Simulation summary

Calculations on carbon incorporated on the nitrogen sublattice (C<sub>N</sub>) (next to 3 Cr and 3 W) in trigonal VWCrN<sub>3</sub> (space group P3m1, #156) (doped with 16.7% carbon) with r2SCAN yield an a of 2.792 Å, a c-axis length of 8.043 Å, a mean distance between the dopant and its 6 nearest neighbours of 2.103 Å and a ΔV/V (per-atom volumes) of 0.214 %.
Calculations on a substitutional nitrogen impurity (N<sub>Si</sub>) in Si (on 1 of 54 sublattice sites) with r2SCAN yield an a of 5.401 Å, a mean distance between the dopant and its 4 nearest neighbours of 2.046 Å and a ΔV/V (per-atom volumes) of -2.200 %.
Calculations on silicon incorporated on the aluminum sublattice (Si<sub>Al</sub>) (next to 3 Ag, 6 Al, 1 Ni and 1 Pt) in monoclinic PtNiAg<sub>2</sub>Al<sub>6</sub> (space group Cm, #8) (doped with 5.56% silicon) with LDA yield an a of 12.51 Å, a b of 4.207 Å, a c-axis length of 7.302 Å, a mean distance between the dopant and its 11 nearest neighbours of 2.824 Å and a ΔV/V (per-atom volumes) of -0.218 %.
Calculations on Si2GeO6 (space group C222) with PBEsol yield an a of 5.143 Å, a b of 9.047 Å, a c-axis length of 5.670 Å, a density of 2.830 g cm⁻³, a mean nearest-neighbour distance of 1.630 Å and an average bond length from Si to its 4 closest atoms of 1.618 Å.